Mg3CdTe4 (space group P-43m), Fe on Cd's site, an ordered alloy
functional: HSE
remark: spin-orbit coupling matters here, and is left out; less sure for a partly filled d or f shell; the host's gap may be too narrow; this method missed its lab check
charge-state transition level (0/+) referenced to the VBM: 0.21 eV
charge-state transition level (0/+) under the CBM: 2.55 eV
charge-state transition level (-/0) referenced to the VBM: 2.59 eV
charge-state transition level (-/0) under the CBM: 0.16 eV

monoclinic hafnium oxide (space group #14), H_i-Ba_Hf, energetically preferred configuration in each charge state
functional: HSE
remark: not checked against measurements
charge-state transition level (3-/-) referenced to the VBM: 4.37 eV
pressure dependence of the (-1/-3) level above E_V, d(E_T − E_V)/dP: 3 meV/GPa
pressure dependence of the (-1/-3) level depth below E_C, d(E_C − E_T)/dP: -3 meV/GPa

diamond-cubic Ge (space group Fd-3m), As on Ge's site next to Sb on Ge's site, in its lowest form at each charge
functional: HSE
remark: the pair may not be bound
charge-state transition level (0/2+) referenced to the VBM: 0.44 eV
pressure dependence of the (+2/0) level above E_V, d(E_T − E_V)/dP: -9 meV/GPa
pressure dependence of the (+2/0) level depth below E_C, d(E_C − E_T)/dP: 59 meV/GPa

Al on Se's site in free-standing monolayer InSe
functional: r2SCAN+rVV10 + spin-orbit coupling
remark: the same atoms are lower as another defect; such values missed their lab check
charge-state transition level (0/+) referenced to the VBM: 0.59 eV
charge-state transition level (0/+) under the CBM: 1.46 eV
absolute (+1/0) transition level (vacuum level = 0): -5.65 eV